DFT results

As measured, CrB2 (hexagonal, P6/mmm) has a formation enthalpy of -30 kcal/mol. Within MACE-MPA-0 (machine-learned potential), CrB2 (P63/mmc) is found to have a formation energy of -0.40 eV/atom. Within DFT-PBE, tetragonal ordered Hf0.5Zr0.25Ti0.25O2 (No. 82) (remark: doubtful: it includes the strain energy of another functional's geometry) is found to have a formation energy of -3.36 eV/atom. tetragonal ordered Mg0.6Zn0.4O (No. 139) was studied in DFT (LDA), where its formation energy equals -2.34 eV/atom. Within r²SCAN+D3(BJ), tetragonal Ca3Ga2O5Cl2 (No. 139) (remark: doubtful: it includes the strain energy of another functional's geometry) is found to have a formation energy of -2.70 eV/atom. Within DFT-PBEsol, orthorhombic ordered Ba0.5Sr0.5Hf0.5Zr0.5O3 (No. 47) is found to have a formation energy of -3.38 eV/atom. monoclinic MgSnO2 (No. 6) was studied in r²SCAN+D3(BJ) (remark: doubtful: it includes the strain energy of another functional's geometry), where its formation energy equals -2.03 eV/atom. Within DFT (LDA), orthorhombic ZrTaSi2 (No. 25) (remark: doubtful: it includes the strain energy of another functional's geometry) is found to have a formation energy of -0.41 eV/atom. tetragonal ordered PbZr0.5Ti0.5O3 (No. 99) was studied in DFT (LDA) (remark: doubtful: it includes the strain energy of another functional's geometry), where its formation energy equals -2.71 eV/atom. ZrTi2V2N5 (Immm) was studied in WC (remark: doubtful: it includes the strain energy of another functional's geometry), where its formation energy equals -1.79 eV/atom. Within DFT-PBEsol, MgZn2S2Se (Imm2) is found to have a formation energy of -0.94 eV/atom. Within DFT-r2SCAN, Cu2In2HfSnO8 (Imm2) is found to have a formation energy of -1.76 eV/atom. Within DFT (LDA), WSnS3Te (P21/m) (remark: doubtful: it includes the strain energy of another functional's geometry) is found to have a formation energy of -0.35 eV/atom. Within MACE-MPA-0 (machine-learned potential), orthorhombic Ge3Cd3STe5 (No. 47) is found to have a formation energy of -0.21 eV/atom. orthorhombic Fe3Co2Pt (No. 74) was studied in DFT-PBE, where its formation energy equals -0.06 eV/atom. TiMo2TaS8 (Pmm2) was studied in rVV10, where its formation energy equals -1.06 eV/atom. cubic ordered Ge0.5Si2.5N4 (No. 216) was studied in PET-OMAD-S (machine-learned potential), where its formation energy equals -1.03 eV/atom. SnPtSe4 (P2/m) was studied in rev-vdW-DF2, where its formation energy equals -0.38 eV/atom. Within DFT-r2SCAN, trigonal Co2N3 (No. 164) (remark: doubtful: it includes the strain energy of another functional's geometry) is found to have a formation energy of 0.49 eV/atom. orthorhombic ordered CuCl0.5I0.5 (No. 38) was studied in DFT (LDA) (remark: doubtful: it relaxed to a cell whose proportions differ from the given one's by over 8%), where its formation energy equals -0.18 eV/atom. In the lab, MnB (Pnma) shows a formation enthalpy of -75.3 kJ/mol (298 K). Within DFT-PBEsol, beta-MnB (spin-polarized, FM) (remark: doubtful: it includes the strain energy of another functional's geometry) is found to have a formation energy of -0.54 eV/atom. Cr3Si-type Mo3Al was studied in DFT (LDA), where its formation energy equals -0.26 eV/atom. orthorhombic Ge2SnTiO6 (No. 25) was studied in SevenNet-l3i5 (machine-learned potential), where its formation energy equals -1.68 eV/atom. HfSnSi2O8 (I-4m2) was studied in DFT (LDA) (remark: doubtful: it includes the strain energy of another functional's geometry), where its formation energy equals -3.00 eV/atom. Within vdW-DF-cx, Sn5Ge3O8 (P4mm) (P4mm order with 50% unlike pairs) (remark: doubtful: it includes the strain energy of another functional's geometry) is found to have a formation energy of -1.27 eV/atom. Within MACE-MPA-0 (machine-learned potential), rhombohedral Ce2Li3Ag (No. 166) is found to have a formation energy of 0.09 eV/atom. In2SeS (P-6m2) was studied in PBE+D3(BJ), where its formation energy equals -0.54 eV/atom. Within rev-vdW-DF2, monoclinic ordered GeS0.6Se1.4 (No. 8) is found to have a formation energy of -0.19 eV/atom. orthorhombic VSiCSn (No. 25) was studied in DFT-PBE (remark: not the ground state), where its formation energy equals 0.62 eV/atom. Within DFT-PBEsol, tetragonal WIrO4 (No. 113) is found to have a formation energy of -1.41 eV/atom. Within SevenNet-0 (machine-learned potential), rhombohedral Ti2NO (No. 166) is found to have a formation energy of -2.15 eV/atom. monoclinic ordered BiSbSe0.5Te2.5 (No. 8) was studied in PBE+D3(BJ), where its formation energy equals -0.19 eV/atom. cubic Nb6AlAs (No. 200) was studied in DFT-PBEsol, where its formation energy equals -0.31 eV/atom.